Computed values

[GGA-PBEsol] Sc5HfZn6 (space group Cmmm, orthorhombic): lowest zone-center optical phonon frequency (negative if imaginary) = 54.70 cm^-1
[r²SCAN] BaCaHgBi2 (space group Cmc2_1, orthorhombic): lowest zone-center optical phonon frequency (negative if imaginary) = 28.09 cm^-1
[GGA-PBEsol] TaAu5 (space group P-62m, hexagonal): lowest zone-center optical phonon frequency (negative if imaginary) = 52.72 cm^-1
[MACE-MPA-0 (machine-learned potential)] ordered In0.4Al0.6P (space group C2, monoclinic): lowest zone-center optical phonon frequency (negative if imaginary) = 88.34 cm^-1
[GGA-PBEsol] Fe8Al2Si (space group C2/m): lowest zone-center optical phonon frequency (negative if imaginary) = 148.9 cm^-1
[PET-OMat-S (machine-learned potential)] ordered AlAs0.4Sb0.6 (space group Cm, monoclinic): lowest zone-center optical phonon frequency (negative if imaginary) = 58.05 cm^-1
[PET-OMat-S (machine-learned potential)] HfPd6Zn5 (space group Cmmm, orthorhombic): lowest zone-center optical phonon frequency (negative if imaginary) = 81.82 cm^-1
[MACE-MPA-0 (machine-learned potential)] Ca3PdZn8 (space group C2/m, monoclinic): lowest zone-center optical phonon frequency (negative if imaginary) = 67.60 cm^-1
[SevenNet-l3i5 (machine-learned potential)] Al2Si2O7 (space group P21/c): lowest zone-center optical phonon frequency (negative if imaginary) = 135.1 cm^-1
[GGA-PBEsol] TiAuAl (space group P-6m2, hexagonal): lowest zone-center optical phonon frequency (negative if imaginary) = 100.7 cm^-1
[GGA-PBEsol] ScTiIr (space group P-62m): lowest zone-center optical phonon frequency (negative if imaginary) = 67.97 cm^-1
[PET-OMat-S (machine-learned potential)] MgAgBi (space group P4/nmm): lowest zone-center optical phonon frequency (negative if imaginary) = 25.42 cm^-1
[PET-MAD-S 1.6 (machine-learned potential)] W2Rh3Zn (space group P4/mmm, tetragonal): lowest zone-center optical phonon frequency (negative if imaginary) = 76.52 cm^-1
[GGA-PBEsol] CoPtNi2 (space group I-4m2, tetragonal): lowest zone-center optical phonon frequency (negative if imaginary) = 156.8 cm^-1
[PET-OMat-S+D3(BJ) (machine-learned potential)] ordered Ga0.2Al0.8N (space group I-4, tetragonal): lowest zone-center optical phonon frequency (negative if imaginary) = 245.4 cm^-1
[PET-MAD-S 1.6 (machine-learned potential)] Ti2Mo5 (space group R-3m, rhombohedral): lowest zone-center optical phonon frequency (negative if imaginary) = 152.0 cm^-1